Simulation summary

1. orthorhombic TaO2F (Imma), titanium dopant on a tantalum site, 1 in every 8 substituted: DFT-HSE06 substitutional energy 2.9 eV
2. tetragonal Cs2NbBr2I4 (I4/mmm), iron dopant on a niobium site, 1 in every 4 substituted: PET-OMat-S (machine-learned potential) substitutional energy 1.9 eV
3. cubic W (Pm-3n), substitutional tantalum (12-fold site), 1 in every 32 substituted: AM05 (remark: doubtful: it includes the strain energy of another functional's geometry) substitutional energy 0.1 eV
4. triclinic ZnGaAlSe3Te (P1), antimony dopant on a tellurium site, 1 in every 5 substituted: DFT-r2SCAN substitutional energy 1.5 eV
5. hexagonal BaTiO3, silver dopant on a titanium site (site 1 of 2), 1 in every 6 substituted: DFT-r2SCAN (remark: doubtful: the cell's symmetry or starting geometry may have kept it from a lower structure) substitutional energy 11.6 eV
6. fluorite-type PtSn2, vanadium dopant on a platinum site, 1 in every 8 substituted: DFT-PBEsol (remark: doubtful) substitutional energy 2.0 eV
7. orthorhombic WMoSSe3 (Pmm2), antimony dopant on a sulfur site, 1 in every 8 substituted: SevenNet-l3i5+D3(BJ) (machine-learned potential) substitutional energy 1.9 eV
8. Hf2Ge (I4/mcm), La substituting for Hf, 1 in 16: DFT-HSE06 substitutional energy 1.9 eV
9. tetragonal SrTiO3 (I4/mcm), Ce substituting for Ti, 1 in 8: MACE-MPA-0 (machine-learned potential) substitutional energy 1.0 eV
10. monoclinic Ag2ZnSiO4 (Pc), mercury dopant on a zinc site, 1 in every 4 substituted: DFT-PBEsol substitutional energy 2.8 eV
11. tetragonal RuRh4Al5 (P4/mmm), silver dopant on a ruthenium site, 1 in every 4 substituted: DFT-r2SCAN substitutional energy 1.6 eV
12. orthorhombic Ca2AgAl7 (C222), tin dopant on an aluminum site (site 4 of 5), 1 in every 21 substituted: DFT-HSE06 substitutional energy 0.1 eV
13. η2-AlCu, palladium dopant on an aluminum site (next to 5 Al and 6 Cu), 1 in every 15 substituted: r2SCAN+SOC (remark: doubtful: it includes the strain energy of another functional's geometry) substitutional energy -0.4 eV
14. CoAl5 (P-3m1), Ge substituting for Al (site 2 of 3), 1 in 20: DFT-PBEsol substitutional energy 0.3 eV
15. LaAuCu4 (F-43m), Pt substituting for Au, 1 in 4: vdW-DF-C09 (remark: doubtful: it includes the strain energy of another functional's geometry) substitutional energy -0.2 eV
16. orthorhombic Ca5NbN4F2 (Amm2), antimony dopant on a niobium site, 1 in every 4 substituted: DFT-HSE06 (remark: doubtful: it includes the strain energy of another functional's geometry) substitutional energy 4.0 eV
17. trigonal Zr6RuBi2 (P31m), scandium dopant on a zirconium site (13-fold site), 1 in every 18 substituted: DFT (LDA) (remark: doubtful: it includes the strain energy of another functional's geometry) substitutional energy -0.2 eV
18. β-Li3TaO4 (C2/c), Nb substituting for Ta, 1 in 4: DFT-HSE06 (remark: doubtful: it includes the strain energy of another functional's geometry) substitutional energy 0.5 eV
19. orthorhombic Ba2AgZn3Sb4 (C222), germanium dopant on an antimony site (site 1 of 3), 1 in every 12 substituted: PET-OMAD-S (machine-learned potential) (remark: doubtful) substitutional energy 0.2 eV
20. ThSi2-type YSi2 (I41/amd), Rh substituting for Si, 1 in 20: DFT-HSE06 substitutional energy -3.5 eV
21. rhombohedral BiAlO3 (R3c), rhodium dopant on a bismuth site, 1 in every 8 substituted: PET-OMat-S (machine-learned potential) substitutional energy 2.8 eV
22. triclinic MgZr6N (P-1), hafnium dopant on a zirconium site (14-fold site), 1 in every 18 substituted: vdW-DF-cx (remark: doubtful: it includes the strain energy of another functional's geometry) substitutional energy 0.1 eV
23. B2 CoGa (Pm-3m), Ta substituting for Ga, 1 in 16: DFT-PBEsol substitutional energy -0.1 eV
24. Al2NP (P-4m2), O substituting for N, 1 in 8: DFT-PBEsol substitutional energy -2.1 eV
25. triclinic Pd2Cu13 (P-1), platinum dopant on a palladium site, 1 in every 4 substituted: BEEF-vdW (remark: doubtful: it includes the strain energy of another functional's geometry) substitutional energy -0.1 eV
26. In4GaAl3Sb8 (R3m), Cd substituting for In (site 1 of 2), 1 in 8: DFT-PBEsol substitutional energy 0.4 eV
27. orthorhombic CdSnPAs (I212121), silicon dopant on an arsenic site, 1 in every 10 substituted: DFT-r2SCAN (remark: doubtful) substitutional energy 1.6 eV
28. AuCu (P-3m1), Co substituting for Cu, 1 in 18: DFT-r2SCAN substitutional energy 0.5 eV
29. monoclinic Sn2Ge7Si3 (Cm), aluminum dopant on a tin site (next to 3 Ge and 1 Si), 1 in every 6 substituted: r2SCAN+SOC (remark: doubtful: it includes the strain energy of another functional's geometry) substitutional energy -0.3 eV
30. monoclinic Al8As3Sb5 (Pm), bismuth dopant on an antimony site (site 2 of 4), 1 in every 20 substituted: MACE-MPA-0+D3(BJ) (machine-learned potential) substitutional energy 0.6 eV
31. cubic antiperovskite Ca3GeO, selenium dopant on an oxygen site, 1 in every 8 substituted: OFR2 (remark: doubtful: it includes the strain energy of another functional's geometry) substitutional energy 5.1 eV
32. cubic AgCu2 (Fd-3m), indium dopant on a silver site, 1 in every 8 substituted: r2SCAN+SOC (remark: doubtful) substitutional energy -0.3 eV